a-InGaZnO4 (low density, 4.75 g/cc), O atom (bonded to 1 Ga and 2 Zn; 3.84 Å from the defect) at interstitial H (charge +1; as a hydroxyl; nearest metals Ga at 2.4 Å, Ga at 2.6 Å, Zn at 2.7 Å, Zn at 2.9 Å and In at 3.2 Å) by DFT (r2SCAN) (remark: such values missed their lab check; a learned potential made the glass) -> ¹⁷O QCC (C_Q) 3.90 MHz, EFG tensor asymmetry 0.83